Relaxed structures from a DFT study of Mn substituting for Co at the Σ3 (112)[1-10] symmetric tilt grain boundary in fluorite CoSi2

They can include metastable forms and reference structures, such as a clean host or a free molecule. Learned potentials proposed many of the starting structures, and made any amorphous part.

A periodic cell (65 Co, 1 Mn and 132 Si atoms), relaxed in r2SCAN with the first 27 atoms held:
198
Lattice="11.276 0 0 0 9.2068 0 0 0 24.1439" pbc="T T T"
Si 0.94 2.665 0.966
Si 4.698 2.665 0.966
Si 8.457 2.665 0.966
Co 0.94 4.941 1.145
Co 4.698 4.941 1.145
Co 8.457 4.941 1.145
Si 0.94 7.253 1.174
Si 4.698 7.253 1.174
Si 8.457 7.253 1.174
Si 0.94 2.049 22.768
Si 4.698 2.049 22.768
Si 8.457 2.049 22.768
Si 0.94 6.707 22.861
Si 4.698 6.707 22.861
Si 8.457 6.707 22.861
Co 0.94 4.336 22.952
Co 4.698 4.336 22.952
Co 8.457 4.336 22.952
Si 2.819 5.311 23.992
Si 6.578 5.311 23.992
Si 10.336 5.311 23.992
Co 2.819 7.699 24.004
Co 6.578 7.699 24.004
Co 10.336 7.699 24.004
Si 2.819 0.884 24.141
Si 6.578 0.884 24.141
Si 10.336 0.884 24.141
Co 2.818 1.849 2.001
Co 6.576 1.848 2.001
Co 10.337 1.85 2.001
Si 2.816 8.72 2.094
Si 6.577 8.719 2.093
Si 10.335 8.721 2.092
Si 2.818 4.172 2.21
Si 6.577 4.172 2.209
Si 10.337 4.174 2.211
Si 0.938 1.127 3.196
Si 4.694 1.125 3.189
Si 8.456 1.126 3.189
Co 0.936 8.047 3.247
Co 4.696 8.046 3.246
Co 8.456 8.047 3.245
Si 0.938 5.71 3.269
Si 4.696 5.708 3.268
Si 8.456 5.708 3.27
Si 2.814 2.616 4.255
Si 6.575 2.613 4.255
Si 10.336 2.616 4.255
Co 2.816 4.931 4.35
Co 6.575 4.927 4.349
Si 2.815 7.24 4.343
Si 6.576 7.237 4.339
Si 10.333 7.241 4.346
Co 10.336 4.931 4.354
Co 0.938 1.873 5.36
Co 4.691 1.866 5.352
Co 8.457 1.867 5.353
Si 0.939 4.173 5.435
Si 4.694 4.165 5.423
Si 8.454 4.168 5.423
Si 0.932 8.774 5.418
Si 4.696 8.771 5.417
Si 8.457 8.769 5.417
Si 6.572 1.094 6.439
Si 2.813 1.103 6.461
Si 10.335 1.101 6.455
Si 2.813 5.7 6.513
Si 6.57 5.694 6.513
Si 10.336 5.699 6.521
Co 2.813 8.006 6.504
Co 6.576 7.995 6.505
Co 10.332 8.002 6.516
Si 0.933 2.627 7.549
Si 4.681 2.62 7.538
Si 8.451 2.632 7.533
Co 0.942 4.935 7.624
Co 4.689 4.923 7.609
Co 8.45 4.938 7.605
Si 0.937 7.233 7.592
Si 4.691 7.222 7.574
Si 8.452 7.237 7.606
Co 2.806 1.864 8.649
Co 6.564 1.854 8.607
Co 10.331 1.859 8.635
Si 2.81 8.761 8.647
Si 6.564 8.756 8.642
Si 2.816 4.163 8.7
Si 6.571 4.152 8.677
Si 10.331 4.16 8.678
Si 10.331 8.763 8.655
Si 8.443 1.1 9.646
Si 0.932 1.083 9.719
Si 4.689 1.052 9.685
Si 0.935 5.621 9.786
Si 4.702 5.613 9.765
Si 8.438 5.634 9.759
Co 0.929 7.993 9.805
Co 4.694 7.959 9.774
Co 8.441 8.026 9.831
Si 6.565 7.141 10.694
Si 2.811 7.156 10.688
Si 10.329 7.161 10.698
Si 2.817 2.536 10.783
Si 6.551 2.5 10.754
Si 10.337 2.52 10.795
Co 6.574 4.854 10.901
Co 10.297 4.875 10.88
Co 2.847 4.886 10.972
Co 4.704 1.486 11.946
Co 8.447 1.494 11.93
Si 0.978 3.999 11.892
Co 0.937 1.645 12.003
Si 4.652 3.861 11.976
Si 8.471 3.867 11.972
Si 0.95 8.421 12.017
Si 4.662 8.357 12.004
Si 8.463 8.329 12.061
Si 2.8 6.391 12.967
Si 6.587 6.544 13.031
Si 10.323 6.56 13.037
Si 2.819 1.832 13.171
Si 6.62 1.94 13.187
Co 10.405 4.266 13.225
Si 10.289 1.95 13.253
Co 6.591 4.273 13.252
Co 4.643 7.317 14.041
Co 0.966 7.375 14.034
Si 4.695 0.398 14.147
Co 8.446 7.371 14.077
Si 0.928 0.49 14.181
Si 8.437 0.486 14.179
Mn 4.64 2.841 14.205
Si 8.495 5.046 14.271
Si 0.949 5.093 14.25
Si 4.758 5.128 14.3
Si 10.344 8.078 15.248
Co 2.843 1.198 15.296
Co 6.521 1.2 15.291
Co 10.323 1.155 15.323
Si 10.335 3.493 15.342
Si 2.811 8.109 15.261
Si 6.554 8.092 15.25
Si 2.784 3.518 15.378
Si 6.654 3.533 15.387
Si 0.935 6.614 16.314
Si 4.696 6.599 16.347
Si 8.452 6.599 16.33
Si 0.935 1.955 16.419
Si 8.45 1.96 16.419
Co 0.968 4.293 16.358
Co 4.704 4.271 16.401
Co 8.49 4.285 16.43
Si 4.692 1.953 16.489
Co 2.814 7.345 17.419
Co 6.572 7.348 17.419
Co 10.339 7.339 17.416
Si 2.814 0.436 17.477
Si 6.575 0.436 17.477
Si 10.331 0.43 17.495
Si 2.837 5.043 17.51
Si 6.585 5.043 17.499
Si 10.37 5.039 17.489
Si 0.937 8.109 18.519
Si 4.695 8.109 18.522
Si 8.458 8.102 18.513
Co 0.938 1.206 18.583
Co 4.694 1.198 18.608
Co 8.448 1.202 18.586
Si 0.945 3.513 18.552
Si 4.699 3.515 18.582
Si 8.461 3.504 18.585
Si 2.819 6.564 19.6
Si 6.58 6.564 19.597
Si 10.338 6.563 19.598
Si 2.813 1.965 19.689
Si 6.574 1.964 19.686
Si 10.333 1.963 19.677
Co 2.817 4.258 19.671
Co 6.575 4.258 19.672
Co 10.348 4.255 19.663
Si 0.94 0.436 20.724
Si 4.699 0.429 20.739
Si 8.457 0.432 20.724
Si 0.941 5.039 20.741
Si 4.697 5.038 20.743
Si 8.461 5.036 20.736
Co 0.941 7.332 20.686
Co 4.7 7.328 20.683
Co 8.46 7.329 20.684
Si 2.82 8.102 21.719
Si 6.581 8.102 21.718
Si 10.338 8.105 21.718
Si 2.818 3.574 21.832
Si 6.579 3.575 21.834
Si 10.338 3.575 21.828
Co 2.819 1.173 21.913
Co 6.579 1.175 21.911
Co 10.336 1.178 21.908

A periodic cell (65 Co, 1 Mn and 132 Si atoms), relaxed in r2SCAN with the first 27 atoms held:
198
Lattice="11.276 0 0 0 9.2068 0 0 0 24.1439" pbc="T T T"
Si 0.94 2.665 0.966
Si 4.698 2.665 0.966
Si 8.457 2.665 0.966
Co 0.94 4.941 1.145
Co 4.698 4.941 1.145
Co 8.457 4.941 1.145
Si 0.94 7.253 1.174
Si 4.698 7.253 1.174
Si 8.457 7.253 1.174
Si 0.94 2.049 22.768
Si 4.698 2.049 22.768
Si 8.457 2.049 22.768
Si 0.94 6.707 22.861
Si 4.698 6.707 22.861
Si 8.457 6.707 22.861
Co 0.94 4.336 22.952
Co 4.698 4.336 22.952
Co 8.457 4.336 22.952
Si 2.819 5.311 23.992
Si 6.578 5.311 23.992
Si 10.336 5.311 23.992
Co 2.819 7.699 24.004
Co 6.578 7.699 24.004
Co 10.336 7.699 24.004
Si 2.819 0.884 24.141
Si 6.578 0.884 24.141
Si 10.336 0.884 24.141
Co 2.817 1.857 2.01
Co 6.576 1.856 2.01
Co 10.335 1.858 2.009
Si 2.817 8.73 2.092
Si 6.575 8.73 2.091
Si 10.334 8.731 2.089
Si 2.818 4.183 2.21
Si 6.577 4.182 2.209
Si 10.336 4.184 2.211
Si 4.694 1.149 3.214
Si 0.935 1.151 3.217
Si 8.454 1.15 3.216
Co 0.936 8.069 3.245
Co 4.695 8.067 3.245
Co 8.454 8.069 3.246
Si 0.938 5.732 3.263
Si 4.695 5.732 3.264
Si 8.453 5.732 3.262
Si 2.81 2.646 4.265
Si 6.572 2.644 4.268
Si 10.331 2.648 4.263
Co 2.814 4.962 4.342
Co 6.573 4.961 4.341
Co 10.332 4.964 4.345
Si 2.815 7.278 4.349
Si 6.573 7.275 4.346
Si 10.332 7.274 4.338
Co 0.929 1.92 5.39
Co 4.686 1.915 5.384
Co 8.454 1.918 5.389
Si 0.934 4.218 5.425
Si 4.693 4.213 5.419
Si 8.451 4.213 5.421
Si 0.941 8.823 5.408
Si 4.694 8.82 5.411
Si 8.454 8.822 5.41
Si 2.809 1.165 6.493
Si 6.569 1.162 6.487
Si 10.326 1.173 6.494
Si 2.816 5.759 6.497
Si 6.569 5.756 6.498
Si 10.333 5.762 6.5
Co 2.816 8.065 6.514
Co 6.573 8.064 6.508
Co 10.338 8.065 6.5
Si 0.913 2.696 7.566
Si 4.675 2.693 7.566
Si 8.44 2.689 7.578
Co 0.937 5.008 7.593
Co 4.692 4.998 7.585
Co 8.451 5.001 7.582
Si 0.943 7.311 7.603
Si 4.696 7.3 7.585
Si 8.447 7.302 7.579
Si 10.326 4.234 8.645
Si 6.568 8.837 8.65
Si 10.338 8.82 8.602
Co 2.802 1.943 8.701
Co 6.542 1.934 8.681
Co 10.309 1.919 8.724
Si 6.569 4.239 8.659
Si 2.822 4.251 8.67
Si 2.824 8.837 8.651
Si 0.953 1.198 9.715
Si 0.964 5.766 9.725
Si 4.691 5.752 9.722
Si 8.442 5.75 9.712
Si 4.677 1.145 9.758
Si 8.37 1.187 9.773
Co 0.946 8.123 9.839
Co 4.696 8.076 9.791
Co 8.469 8.089 9.797
Si 10.329 7.211 10.687
Si 2.805 7.286 10.744
Si 6.583 7.293 10.73
Si 2.773 2.665 10.849
Co 6.558 4.999 10.848
Co 10.364 4.995 10.844
Mn 10.345 0.406 10.924
Si 6.51 2.609 10.851
Si 10.294 2.72 10.853
Co 2.825 5.014 10.869
Si 8.442 4.149 11.735
Si 0.965 4.019 11.802
Si 4.73 4.082 11.808
Co 4.545 1.685 12.036
Co 8.38 1.848 12.037
Si 4.65 8.472 12.025
Si 8.554 8.53 12.049
Si 0.735 8.447 12.107
Si 10.472 1.53 13.04
Si 10.341 6.313 13.013
Si 2.842 6.372 13.018
Si 6.573 6.449 13.016
Co 10.325 3.891 13.061
Co 2.866 4.012 13.115
Co 6.661 4.131 13.153
Si 2.673 1.747 13.28
Si 6.484 1.851 13.278
Co 0.936 7.215 14.021
Co 4.7 7.306 14.023
Co 8.477 7.303 14.001
Si 4.673 0.41 14.226
Si 8.415 0.427 14.23
Si 0.944 4.885 14.204
Si 4.73 4.969 14.233
Si 8.504 4.969 14.235
Si 1.004 0.292 14.327
Co 10.363 1.069 15.245
Si 2.823 7.958 15.246
Si 6.59 8.002 15.225
Si 10.337 7.967 15.229
Co 6.559 1.087 15.347
Si 2.839 3.398 15.316
Si 6.586 3.429 15.32
Si 10.35 3.399 15.293
Co 2.829 1.061 15.392
Si 0.949 6.498 16.301
Si 4.706 6.528 16.296
Si 8.462 6.525 16.287
Si 0.934 1.888 16.434
Si 4.702 1.906 16.445
Si 8.479 1.891 16.398
Co 0.945 4.194 16.354
Co 4.708 4.221 16.372
Co 8.482 4.209 16.363
Co 2.824 7.263 17.411
Co 6.587 7.273 17.395
Co 10.343 7.272 17.393
Si 2.826 0.361 17.541
Si 6.578 0.373 17.509
Si 10.342 0.373 17.461
Si 2.819 4.958 17.465
Si 6.594 4.967 17.467
Si 10.351 4.964 17.465
Si 0.943 3.456 18.55
Si 0.939 8.043 18.502
Si 4.707 8.046 18.503
Si 8.465 8.05 18.494
Co 0.93 1.146 18.594
Co 4.702 1.151 18.61
Co 8.472 1.152 18.573
Si 4.704 3.46 18.557
Si 8.466 3.459 18.55
Si 2.822 6.515 19.594
Si 6.583 6.52 19.586
Si 10.341 6.52 19.584
Si 2.814 1.923 19.682
Si 6.589 1.925 19.673
Si 10.337 1.925 19.678
Co 2.82 4.211 19.659
Co 6.585 4.216 19.656
Co 10.342 4.216 19.658
Si 0.938 0.404 20.733
Si 4.702 0.403 20.741
Si 8.462 0.408 20.723
Si 0.942 5.006 20.725
Si 4.701 5.005 20.724
Si 8.461 5.009 20.724
Co 0.943 7.298 20.679
Co 4.704 7.298 20.678
Co 8.461 7.304 20.672
Si 2.824 8.079 21.707
Si 6.583 8.082 21.708
Si 10.339 8.081 21.706
Si 2.82 3.559 21.83
Si 6.58 3.561 21.828
Si 10.338 3.56 21.828
Co 2.819 1.156 21.915
Co 6.581 1.16 21.911
Co 10.336 1.159 21.915

A periodic cell (66 Co and 132 Si atoms), relaxed in r2SCAN with the first 27 atoms held:
198
Lattice="11.276 0 0 0 9.2068 0 0 0 24.1439" pbc="T T T"
Si 0.94 2.665 0.966
Si 4.698 2.665 0.966
Si 8.457 2.665 0.966
Co 0.94 4.941 1.145
Co 4.698 4.941 1.145
Co 8.457 4.941 1.145
Si 0.94 7.253 1.174
Si 4.698 7.253 1.174
Si 8.457 7.253 1.174
Si 0.94 2.049 22.768
Si 4.698 2.049 22.768
Si 8.457 2.049 22.768
Si 0.94 6.707 22.861
Si 4.698 6.707 22.861
Si 8.457 6.707 22.861
Co 0.94 4.336 22.952
Co 4.698 4.336 22.952
Co 8.457 4.336 22.952
Si 2.819 5.311 23.992
Si 6.578 5.311 23.992
Si 10.336 5.311 23.992
Co 2.819 7.699 24.004
Co 6.578 7.699 24.004
Co 10.336 7.699 24.004
Si 2.819 0.884 24.141
Si 6.578 0.884 24.141
Si 10.336 0.884 24.141
Co 2.817 1.856 2.009
Co 6.577 1.854 2.01
Co 10.336 1.856 2.008
Si 2.818 8.729 2.092
Si 6.575 8.728 2.092
Si 10.335 8.729 2.09
Si 2.818 4.182 2.211
Si 6.577 4.179 2.209
Si 10.336 4.181 2.209
Si 0.936 1.149 3.218
Si 4.694 1.144 3.209
Si 8.455 1.145 3.214
Co 0.938 8.066 3.245
Co 4.694 8.063 3.247
Co 8.453 8.064 3.245
Si 0.938 5.728 3.265
Si 4.694 5.727 3.265
Si 8.453 5.727 3.263
Si 2.808 2.64 4.265
Si 6.574 2.637 4.268
Si 10.333 2.64 4.262
Co 2.814 4.957 4.346
Co 6.574 4.954 4.341
Co 10.333 4.955 4.345
Si 6.573 7.267 4.345
Si 10.333 7.265 4.333
Si 2.814 7.273 4.353
Co 0.929 1.914 5.395
Co 4.685 1.905 5.378
Co 8.46 1.907 5.389
Si 0.934 4.213 5.429
Si 4.694 4.205 5.419
Si 8.452 4.203 5.418
Si 0.941 8.815 5.409
Si 4.691 8.809 5.416
Si 8.454 8.81 5.41
Si 6.569 1.148 6.473
Si 2.811 1.156 6.493
Si 10.329 1.157 6.497
Si 2.809 5.75 6.502
Si 6.57 5.743 6.499
Si 10.331 5.75 6.499
Co 6.575 8.049 6.51
Co 10.34 8.049 6.492
Co 2.81 8.056 6.523
Si 0.918 2.685 7.571
Si 4.676 2.686 7.557
Si 8.446 2.674 7.574
Co 0.929 4.997 7.604
Co 4.69 4.993 7.586
Co 8.453 4.982 7.584
Si 0.939 7.3 7.611
Si 4.693 7.289 7.587
Si 8.452 7.283 7.579
Si 6.569 8.822 8.647
Si 10.337 8.797 8.593
Co 2.812 1.935 8.698
Co 6.537 1.919 8.658
Co 10.316 1.889 8.747
Si 2.822 4.241 8.669
Si 6.566 4.218 8.655
Si 10.321 4.218 8.655
Si 2.82 8.83 8.659
Si 4.685 1.136 9.743
Si 0.968 1.204 9.717
Si 8.371 1.157 9.712
Si 0.944 5.748 9.738
Si 4.694 5.726 9.73
Si 8.441 5.713 9.723
Co 4.694 8.063 9.799
Co 8.488 8.078 9.799
Co 0.925 8.134 9.862
Si 10.324 7.182 10.691
Si 2.802 7.274 10.739
Si 6.587 7.263 10.707
Si 6.535 2.577 10.829
Co 6.571 4.963 10.847
Co 10.394 0.392 10.949
Si 2.793 2.648 10.855
Si 10.276 2.706 10.853
Co 2.818 5 10.864
Co 10.328 4.972 10.853
Si 0.955 4.007 11.786
Si 8.396 4.05 11.829
Si 4.728 4.076 11.828
Co 4.596 1.683 12.021
Co 8.436 1.676 11.975
Si 4.663 8.456 12.03
Si 8.524 8.472 12.043
Si 0.765 8.401 12.109
Si 10.337 6.337 13.015
Si 2.833 6.407 13.022
Si 6.567 6.558 13.016
Si 10.468 1.597 13.094
Co 10.345 3.924 13.066
Co 2.828 4.051 13.121
Co 6.568 4.285 13.21
Si 2.711 1.79 13.271
Si 6.557 1.956 13.263
Co 0.93 7.227 14.033
Co 8.487 7.322 14.011
Co 4.684 7.354 14.035
Si 8.433 0.448 14.208
Si 4.7 0.466 14.198
Si 0.934 4.904 14.211
Si 8.493 4.98 14.233
Si 0.996 0.314 14.295
Si 4.672 5.017 14.253
Si 6.591 8.043 15.227
Si 10.34 7.984 15.246
Co 6.58 1.135 15.328
Co 10.371 1.074 15.271
Si 2.831 3.422 15.316
Si 10.341 3.406 15.29
Si 6.577 3.477 15.323
Si 2.816 7.989 15.257
Co 2.824 1.084 15.368
Si 0.944 6.512 16.307
Si 8.461 6.542 16.29
Si 4.704 6.555 16.302
Si 0.937 1.901 16.435
Si 4.702 1.926 16.43
Si 8.484 1.91 16.399
Co 0.938 4.208 16.361
Co 4.691 4.244 16.388
Co 8.479 4.227 16.37
Co 2.819 7.276 17.417
Co 6.586 7.296 17.393
Co 10.339 7.279 17.407
Si 2.824 0.375 17.523
Si 6.581 0.395 17.49
Si 10.343 0.381 17.47
Si 2.805 4.975 17.476
Si 6.589 4.987 17.469
Si 10.348 4.975 17.471
Si 0.937 8.053 18.508
Si 4.706 8.06 18.502
Si 8.461 8.062 18.498
Co 0.934 1.154 18.594
Co 4.701 1.163 18.596
Co 8.471 1.163 18.574
Si 0.94 3.463 18.554
Si 4.701 3.47 18.562
Si 8.463 3.47 18.552
Si 2.821 6.524 19.598
Si 6.582 6.532 19.584
Si 10.34 6.526 19.591
Si 2.817 1.93 19.68
Si 6.587 1.933 19.67
Si 10.338 1.932 19.679
Co 2.817 4.219 19.663
Co 6.583 4.226 19.658
Co 10.34 4.222 19.662
Si 0.94 0.409 20.733
Si 4.703 0.411 20.733
Si 8.461 0.414 20.721
Si 0.94 5.012 20.728
Si 4.7 5.013 20.726
Si 8.46 5.015 20.726
Co 0.942 7.304 20.684
Co 4.704 7.306 20.677
Co 8.459 7.31 20.675
Si 2.824 8.085 21.709
Si 6.581 8.088 21.71
Si 10.338 8.085 21.709
Si 2.82 3.562 21.831
Si 6.579 3.564 21.827
Si 10.337 3.562 21.83
Co 2.82 1.16 21.913
Co 6.58 1.165 21.908
Co 10.336 1.162 21.914

A periodic cell (65 Co, 1 Mn and 132 Si atoms), relaxed in r2SCAN with the first 27 atoms held:
198
Lattice="11.276 0 0 0 9.2068 0 0 0 24.1439" pbc="T T T"
Si 0.94 2.665 0.966
Si 4.698 2.665 0.966
Si 8.457 2.665 0.966
Co 0.94 4.941 1.145
Co 4.698 4.941 1.145
Co 8.457 4.941 1.145
Si 0.94 7.253 1.174
Si 4.698 7.253 1.174
Si 8.457 7.253 1.174
Si 0.94 2.049 22.768
Si 4.698 2.049 22.768
Si 8.457 2.049 22.768
Si 0.94 6.707 22.861
Si 4.698 6.707 22.861
Si 8.457 6.707 22.861
Co 0.94 4.336 22.952
Co 4.698 4.336 22.952
Co 8.457 4.336 22.952
Si 2.819 5.311 23.992
Si 6.578 5.311 23.992
Si 10.336 5.311 23.992
Co 2.819 7.699 24.004
Co 6.578 7.699 24.004
Co 10.336 7.699 24.004
Si 2.819 0.884 24.141
Si 6.578 0.884 24.141
Si 10.336 0.884 24.141
Co 2.819 1.849 2.005
Co 6.578 1.849 2.003
Co 10.335 1.851 2.003
Si 2.817 8.72 2.091
Si 6.577 8.721 2.097
Si 10.335 8.722 2.091
Si 2.818 4.175 2.207
Si 6.577 4.174 2.21
Si 10.337 4.177 2.21
Si 0.937 1.133 3.204
Si 4.7 1.131 3.199
Si 8.456 1.131 3.202
Co 0.937 8.053 3.243
Co 4.694 8.05 3.249
Si 0.939 5.713 3.258
Si 4.697 5.713 3.265
Si 8.455 5.714 3.265
Co 8.459 8.052 3.254
Si 2.817 2.623 4.257
Si 6.579 2.619 4.261
Si 10.335 2.628 4.255
Co 2.817 4.935 4.341
Co 6.576 4.938 4.35
Co 10.334 4.941 4.348
Si 2.814 7.248 4.344
Si 6.575 7.248 4.344
Si 10.338 7.252 4.352
Co 0.934 1.892 5.375
Co 4.697 1.88 5.366
Co 8.464 1.879 5.371
Si 0.938 4.189 5.428
Si 4.694 4.178 5.423
Si 8.455 4.176 5.424
Si 0.943 8.791 5.394
Si 4.69 8.78 5.419
Si 8.466 8.776 5.425
Si 2.822 1.115 6.444
Si 6.58 1.116 6.462
Si 10.331 1.135 6.468
Si 2.817 5.698 6.492
Si 6.569 5.707 6.515
Si 10.33 5.701 6.501
Co 2.806 8.008 6.515
Co 6.571 8.016 6.51
Co 10.367 8.013 6.533
Si 4.68 2.634 7.553
Si 8.456 2.635 7.563
Si 0.921 2.656 7.554
Co 4.685 4.937 7.606
Co 8.456 4.94 7.605
Co 0.939 4.955 7.611
Si 0.952 7.235 7.6
Si 4.698 7.238 7.586
Si 8.436 7.238 7.579
Si 2.798 8.761 8.63
Si 10.275 8.774 8.587
Co 2.798 1.838 8.651
Co 6.561 1.878 8.658
Co 10.335 1.868 8.687
Si 2.821 4.157 8.68
Si 6.566 4.185 8.68
Si 10.328 4.166 8.678
Si 6.534 8.777 8.65
Si 0.984 1.094 9.702
Si 4.699 1.103 9.721
Si 8.394 1.118 9.736
Si 0.958 5.662 9.732
Si 4.675 5.673 9.754
Si 8.434 5.68 9.751
Co 4.618 8.019 9.809
Co 8.418 8.014 9.784
Si 6.549 7.221 10.703
Si 10.36 7.203 10.708
Si 2.647 7.298 10.71
Mn 10.388 0.252 10.76
Si 2.84 2.574 10.805
Si 6.567 2.557 10.829
Si 10.38 2.651 10.84
Co 6.545 4.928 10.872
Co 2.795 4.963 10.88
Co 10.378 4.995 10.879
Si 8.421 4.063 11.822
Co 1.022 1.596 11.944
Si 0.968 3.942 11.946
Si 4.673 4.003 11.906
Co 4.699 1.623 11.989
Co 8.511 1.731 11.993
Si 4.692 8.428 12.034
Si 0.903 8.454 11.996
Si 8.585 8.515 12.029
Si 6.56 6.577 13.035
Si 10.329 6.424 13.072
Si 2.827 6.562 13.052
Si 10.421 1.837 13.248
Co 10.27 4.124 13.165
Co 2.824 4.327 13.244
Co 6.569 4.296 13.215
Si 2.818 2.004 13.284
Si 6.595 1.981 13.27
Co 8.462 7.391 14.02
Co 0.92 7.348 14.05
Co 4.688 7.421 14.054
Si 0.997 0.458 14.193
Si 4.701 0.53 14.173
Si 8.443 0.5 14.21
Si 0.895 5.026 14.265
Si 4.707 5.087 14.286
Si 8.452 5.058 14.265
Si 6.587 8.102 15.249
Si 10.334 8.066 15.248
Co 10.356 1.129 15.33
Co 2.83 1.181 15.348
Co 6.58 1.181 15.339
Si 6.571 3.516 15.338
Si 10.331 3.47 15.336
Si 2.804 8.094 15.26
Si 2.822 3.518 15.351
Si 0.938 6.587 16.312
Si 4.696 6.615 16.314
Si 8.457 6.599 16.299
Si 0.942 1.961 16.43
Si 4.705 1.984 16.438
Si 8.472 1.965 16.425
Co 0.926 4.272 16.406
Co 4.702 4.301 16.421
Co 8.46 4.282 16.401
Co 2.815 7.335 17.42
Co 6.582 7.338 17.41
Co 10.333 7.328 17.416
Si 2.825 0.434 17.503
Si 6.577 0.438 17.498
Si 10.339 0.426 17.503
Si 2.807 5.033 17.491
Si 6.588 5.037 17.495
Si 10.334 5.027 17.491
Si 0.936 8.098 18.513
Si 4.7 8.104 18.512
Si 8.457 8.102 18.513
Co 0.94 1.195 18.598
Co 4.701 1.201 18.603
Co 8.46 1.199 18.594
Si 0.939 3.499 18.574
Si 4.699 3.504 18.578
Si 8.458 3.503 18.571
Si 2.818 6.558 19.598
Si 6.579 6.562 19.594
Si 10.338 6.558 19.598
Si 2.818 1.962 19.684
Si 6.581 1.964 19.684
Si 10.337 1.963 19.685
Co 2.817 4.253 19.672
Co 6.58 4.256 19.673
Co 10.336 4.254 19.672
Si 0.94 0.43 20.731
Si 4.7 0.43 20.732
Si 8.459 0.431 20.728
Si 0.939 5.036 20.738
Si 4.697 5.037 20.737
Si 8.457 5.037 20.738
Co 0.941 7.329 20.686
Co 4.7 7.328 20.682
Co 8.459 7.33 20.683
Si 2.822 8.101 21.717
Si 6.58 8.101 21.716
Si 10.339 8.101 21.717
Si 2.819 3.573 21.833
Si 6.578 3.573 21.833
Si 10.337 3.573 21.833
Co 2.819 1.175 21.911
Co 6.579 1.174 21.912
Co 10.336 1.175 21.911
